First-principles data

| Compound | Symmetry | System | Method | Result |
|---|---|---|---|---|
| C6H12N2O8S2 | P-1 | - | HSE06 | theoretical electronic band gap 5.5 eV |
| intermetallic BaPd2Sn2 | P2_1/m | 119Sn nuclear gamma resonance (NGR) spectrum | r2SCAN | average isomer shift relative to CaSnO3 or SnO2 1.98 mm/s |
| zirconium tin antimonide Zr5Sn3Sb | P6_3/mcm | - | r2SCAN | Fermi-level density of states 0.40 per eV per atom |
| Sn2MnTeO8 | Cmmm | - | r2SCAN+U | magnetic moment 0.0 μ_B/atom |
| intermetallic La3Ni3Al | Cmcm | - | r2SCAN | Al 3p orbital occupancy per atom 2.2; E_F-referenced center of mass of the occupied Al 3p partial DOS -2.29 eV |
| Ni8Ge2B3 | Pmmn | - | r2SCAN | ratio of absorption cross-section to particle volume for a small sphere suspended in water at wavelengths of 400 to 700 nm 16 μm²/μm³; ratio of absorption cross-section to particle volume for a small sphere suspended in water at wavelengths of 700 to 1350 nm 4.0 μm²/μm³ |
| Mg2CuGa | P21/m | - | r2SCAN | unscreened intraband plasma energy 6.38 eV; minimum Drude plasma frequency over polarization directions 5.42 eV; lowest plasmon frequency 12.99 eV; −ε_1/ε_2 at 633 nm 0.46; α_s (opaque sample) 27 %; daylight transmission at 10 nm thickness 16 % |
| CuBa2O2Se | P4/mmm | - | r2SCAN | ΔH_f -2.0 eV atom⁻¹ |
| rubidium indium bromide Rb2InBr5 | I4mm | - | r2SCAN+rVV10 | average Bader volume per Rb atom 30.6 Å^3; average Bader volume per In atom 17.0 Å^3; average Bader volume per Br atom 40.6 Å^3 |
| Zr3Pd2PtGa3 | P-6 | - | r2SCAN | closest Pd–Ga contact distance 2.60 Å; closest Pt–Ga contact distance 2.69 Å; closest Zr–Pt contact distance 2.77 Å; closest Zr–Pd contact distance 2.79 Å |
| intermetallic Ba2MgPt4Sn3 | P-4m2 | - | r2SCAN | Fermi-level density of states 0.58 per eV per atom |
| Pd8InGa2 | C2/m | - | r2SCAN | closest Pd–Ga contact distance 2.48 Å; closest Pd–In contact distance 2.66 Å |
| intermetallic Sr3Mg2In3 | Immm | - | r2SCAN | width of the energy range where the principal components of Re ε differ in sign 0.00 eV; average interband contribution to Im(ε) in the 800–2500 nm range 40 |
| La2Ir4CuGe3 | P-4m2 | - | r2SCAN | atomic volume 18 Å3/atom |
| intermetallic In2Ga6Al | Cmmm | - | r2SCAN | In 5s PDOS at E_F (states/eV/In atom) 0.15; In 5p PDOS at E_F (states/eV/In atom) 0.19; Ga 4s PDOS at E_F (states/eV/Ga atom) 0.092; Ga 4p PDOS at E_F (states/eV/Ga atom) 0.31; Al 3p PDOS at E_F (states/eV/Al atom) 0.19 |
| Y6P5S | C2/m | - | r2SCAN | S-site V_zz 0.07 ×10²¹ V/m²; S-site field-gradient asymmetry parameter 0.35; unsigned quadrupole coupling constant (QCC) of S 0.113 MHz; highest ν_NQR(S) 0.058 MHz |
| EuPt2S4O16 | C2/m | - | r2SCAN | atomic volume 14 Å3/atom |
| intermetallic HfAu4In | C2/m | - | r2SCAN | mean atoms-in-molecules (AIM) charge on Hf 1.93 e; mean atoms-in-molecules (AIM) charge on Au -0.69 e; mean atoms-in-molecules (AIM) charge on In 0.84 e |
| strontium copper germanide SrCu2Ge2 | P4/nmm | - | r2SCAN | Sr-site V_zz 2.01 ×10²¹ V/m²; Sr-site field-gradient asymmetry parameter 0.00; unsigned quadrupole coupling constant (QCC) of Sr 14.9 MHz; highest ν_NQR(Sr) 2.48 MHz |
| potassium uranium tungsten oxide KUWO6 | Imma | - | r2SCAN+U | U spin moment magnitude (with SOC) 0.83 Bohr magnetons |
| rubidium selenide Rb5Se3 | I4/m | - | HSE06 | theoretical smallest direct gap 1.82 eV; theoretical band gap including spin-orbit coupling 1.65 eV |
| PbSeHI | P6_3mc | - | r2SCAN shifted to the HSE06 gap+SOC | n(E ⊥ c) at 589 nm 2.99; real part of the refractive index for E ∥ c at 589 nm 2.62 |
| barium scandium gallium oxide Ba2ScGaO5 | Imma | - | r2SCAN | ∂E_g/∂p 7.4 meV/GPa; theoretical V(dE_g/dV) -0.85 eV; theoretical hydrostatic deformation potential of the lowest direct gap (dE/d ln V) -0.85 eV; bulk modulus 115 GPa |
| MoCu4 | I4/mmm | - | r2SCAN | Mo-site V_zz -2.01 ×10²¹ V/m²; Mo-site field-gradient asymmetry parameter 0.00; unsigned quadrupole coupling constant (QCC) of Mo 1.07 MHz; highest ν_NQR(Mo) 0.321 MHz |
| Gd2W4O15 | P21/c | - | HSE06 | theoretical electronic band gap 5.5 eV |
| C10H9NO3 | P-1 | - | HSE06 | theoretical smallest direct gap 4.84 eV; theoretical band gap including spin-orbit coupling 4.80 eV |
| SnPF7 | P1 | - | r2SCAN+rVV10 | ∂E_g/∂p -26.7 meV/GPa; theoretical V(dE_g/dV) 0.63 eV; theoretical hydrostatic deformation potential of the lowest direct gap (dE/d ln V) 0.67 eV; bulk modulus 23.4 GPa |
| sodium mercury tin chloride Na2HgSnCl6 | R3 | - | r2SCAN+SOC | spin splitting of the valence band 3 meV; linear spin-splitting coefficient for holes 0.05 eV Å; energy separation of the spin-split conduction bands 0.00 meV; spin-splitting parameter α of the conduction band 0.05 eV Å |
| intermetallic V6Mo5Sn | Immm | - | r2SCAN | closest V–Mo contact distance 2.60 Å; closest V–Sn contact distance 2.75 Å |
| intermetallic Na4BaBi2 | R-3m | - | r2SCAN+rVV10 | electron band mass 0.09 m_0 |
| WCr | Pm-3m | - | r2SCAN | W 5d orbital occupancy per atom 4.8; E_F-referenced center of mass of the occupied W 5d partial DOS -3.08 eV; Cr 3d orbital occupancy per atom 5.2; E_F-referenced center of mass of the occupied Cr 3d partial DOS -2.28 eV |
| Cu3NiO9P2 | P2_1/c | - | r2SCAN+U shifted to the HSE06 gap | RI at 589 nm (along b) 1.89; refractive index n for 589 nm light polarised at 13° to the c axis 1.90; index of refraction at 24° to the a-axis for a wavelength of 589 nm 2.01 |